compound  symmetry  case  functional  remark  result
ferroelectric orthorhombic hafnium oxide  -  Ti–F complex (Ti_Hf–F_O), +2 charge state, spin-1/2, at the O site with 3 Hf neighbors at an average distance of 2.10 Å, near-C1 symmetry  r2SCAN on HSE06 geometries  the electron may be partly the host's own  sum of F atomic spin populations 0.00 electrons; sum of Hf atomic spin populations -0.02 electrons; sum of O atomic spin populations 1.05 electrons; sum of Ti atomic spin populations -0.03 electrons
HZO (HfZrO4)  Pc  N–F complex (N_O–F_O), polar o-phase, (001)-layered Hf/Zr superlattice, q = +1, spin-1/2, sites: O with 1 Hf + 2 Zr at 2.11 Å on average, and O with 2 Hf + 1 Zr at 2.11 Å on average, ~C1 local symmetry  hybrid DFT (HSE06)  this charge is never the stable one  sum of F atomic spin populations 0.00 electrons; sum of Hf atomic spin populations -0.01 electrons; sum of N atomic spin populations 0.84 electrons; sum of O atomic spin populations 0.17 electrons; sum of Zr atomic spin populations -0.01 electrons
monoclinic zirconia  P21/c  N–F complex (N_O–F_O), net charge +1, electron spin 1/2, host O sites with 3 bonds to Zr averaging 2.09 Å and 3 averaging 2.09 Å, symmetry close to C1  hybrid DFT (HSE06)  this charge is never the stable one  sum of F atomic spin populations 0.00 electrons; sum of N atomic spin populations 0.85 electrons; sum of O atomic spin populations 0.15 electrons; sum of Zr atomic spin populations -0.01 electrons